Simulation summary

When ZnZr4N5 [P2/m, no. 10] is calculated with r²SCAN-L, the density is 5.95 g/cc and the D(EF) is 0.15 per eV per atom. When CsTa4Te6 [P-1, no. 2] is calculated with r²SCAN+rVV10, the density is 7.45 g/cc, the formation energy ΔEcp relative to the most competing phases is 6 meV atom⁻¹, the cohesion energy is 5.02 eV/atom and the D(EF) is 0.28 per eV per atom. When TlBi15O8F32 [P1, no. 1] is calculated with r²SCAN+rVV10, the density is 8.81 g/cc, the formation energy ΔEcp relative to the most competing phases is 16 meV atom⁻¹ and the cohesion energy is 3.99 eV/atom. We ran r²SCAN on K3Fe6Co18GeP14 [Cmm2, no. 35] and found that its density is 5.77 g/cc, its formation energy ΔEcp relative to the most competing phases is 83 meV atom⁻¹, its cohesion energy is 4.36 eV/atom and its D(EF) is 0.49 per eV per atom. We ran r²SCAN on MgCr2Pd5Pt4 [P4/mmm] and found that its density is 13.35 g/cc, its formation energy ΔEcp relative to the most competing phases is 29 meV atom⁻¹, its cohesion energy is 4.67 eV/atom and its D(EF) is 1.09 per eV per atom. When Zr2TiPb2C2 [P-3m1, no. 164] is calculated with r²SCAN, the density is 8.82 g/cc, the cohesion energy is 5.91 eV/atom and the D(EF) is 0.361 per eV per atom. We ran HSE06 on Pb15CrS32 [I4, no. 79] and found that its density is 6.06 g/cc and its formation energy ΔEcp relative to the most competing phases is 85 meV atom⁻¹. When CsBiTeS [P2_1/c, no. 14] is calculated with r²SCAN+rVV10, the density is 5.78 g/cc, the formation energy ΔEcp relative to the most competing phases is 41 meV atom⁻¹ and the cohesion energy is 3.02 eV/atom. We ran r²SCAN on SmTa3O9 [Pmc2_1, no. 26] and found that its density is 7.92 g/cc and its formation energy ΔEcp relative to the most competing phases is 23 meV atom⁻¹. When Li3LaPt2In2 [R-3m] is calculated with r²SCAN, the density is 8.05 g/cc, the cohesion energy is 3.81 eV/atom and the D(EF) is 0.529 per eV per atom. When Ag20Bi3RuF32 [I-4, no. 82] is calculated with HSEsol, the density is 7.60 g/cc and the formation energy ΔEcp relative to the most competing phases is 37 meV atom⁻¹. We ran r²SCAN on RbBiO2 [C2/c, no. 15] and found that its density is 6.34 g/cc, its formation energy ΔEcp relative to the most competing phases is -27 meV atom⁻¹ and its cohesion energy is 3.64 eV/atom.